Task: estimate the ωB97M-V/SMD//B3LYP-D4 result for the second transition state in the aqueous cleavage of the Si-O bond of Si(CH3)2-O in the ring Si(CH3)2O(SiH2O)3 (a cluster model of a low-k organosilicate) by HF2⁻ (3 further explicit waters, etchant at 1 mol/L, associative path; at this point: Si-O breaks and H transfer).
Answer: Wiberg bond index (WBI) for the Si-O bond to the departing group 0.27, central Si atomic charge (IAO) 1.69 e and leaving-oxygen IAO charge -0.95 e

Task: estimate the ωB97M-V/SMD//B3LYP-D4 result for the first saddle point on the reaction path for Si–O bond rupture by H₃PO₄ in water-solvated Si(OH)₃-OSiH₃ (cluster model for SiO₂) (2 further explicit waters, etchant at 1 mol/L, associative path; at this point: Si-O forms) (remark: a structure keeps a stray imaginary mode).
Answer: Wiberg bond index (WBI) for the Si-O bond to the departing group 0.65, central Si atomic charge (IAO) 1.90 e, leaving-oxygen IAO charge -1.04 e and Wiberg bond index of the forming Si–O bond 0.25

Q: What does ωB97M-V/SMD//B3LYP-D4 give for the intermediate in the aqueous cleavage of the Si-O bond of Si(OH)2-O in the ring Si(OH)2O(SiH2O) (a cluster model of strained SiO2) by HF with HCl (3 further explicit waters, etchant at 1 mol/L, its parts already together, associative path; at this point: adduct) (remark: a structure keeps a stray imaginary mode)?
A: The Wiberg bond index (WBI) for the Si-O bond to the departing group is 0.66, the central Si atomic charge (IAO) is 1.93 e, the leaving-oxygen IAO charge is -1.05 e and the new-bond Si–F Wiberg index is 0.54.

Q: What does ωB97M-V/SMD//B3LYP-D4 give for the intermediate in the aqueous cleavage of the Si-O bond of Si(CH2Cl)(CH3)2-OSiH3 (a cluster model of a silylated oxide or low-k film) by HF (3 further explicit waters, etchant at 1 mol/L, associative path; at this point: adduct)?
A: The Wiberg bond index (WBI) for the Si-O bond to the departing group is 0.51, the central Si atomic charge (IAO) is 1.54 e, the leaving-oxygen IAO charge is -1.01 e and the new-bond Si–F Wiberg index is 0.30.

Q: What does ωB97M-V/SMD//B3LYP-D4 give for the intermediate in the aqueous cleavage of the Si-O bond of Si(OH)3-OTi(OH)3 (a cluster model of a silicate of Ti) by water (helped by H3PO4) (3 further explicit waters, etchant at 1 mol/L, associative path; at this point: adduct)?
A: The Wiberg bond index (WBI) for the Si-O bond to the departing group is 0.53, the central Si atomic charge (IAO) is 1.86 e and the leaving-oxygen IAO charge is -0.77 e.

Task: estimate the ωB97M-V/SMD//B3LYP-D4 result for the second transition state in the aqueous cleavage of the Si-O bond of SiF-O at a corner of the cube Si8O12, whose other corners bear H (a cluster model of SiO2) by water (helped by H3PO4) (3 further explicit waters, etchant at 1 mol/L, associative path; at this point: Si-O breaks and 2 H transfers).
Answer: Wiberg bond index (WBI) for the Si-O bond to the departing group 0.39, central Si atomic charge (IAO) 1.93 e and leaving-oxygen IAO charge -0.90 e

Q: What does ωB97M-V/SMD//B3LYP-D4 give for transition state no. 3 for the aqueous hydrolysis of the Si-O bond in the SiO₂ cluster model Si(OH)₂F-OSiH₃ by H2O (6 further explicit waters, in pure water, associative path; at this point: H transfer)?
A: The Wiberg bond index (WBI) for the Si-O bond to the departing group is 0.41, the central Si atomic charge (IAO) is 1.91 e and the leaving-oxygen IAO charge is -0.90 e.

Task: estimate the ωB97M-V/SMD//B3LYP-D4 result for transition state 1 of the Si(OH)₂F-OSi(OH)₃ + HF₂⁻ reaction in water (Si–O scission, cluster model of SiO₂) (4 further explicit waters, etchant at 1 mol/L, associative path; at this point: Si-F forms and H transfer).
Answer: Wiberg bond index (WBI) for the Si-O bond to the departing group 0.70, central Si atomic charge (IAO) 1.97 e, leaving-oxygen IAO charge -1.02 e and Wiberg bond index of the forming Si–F bond 0.19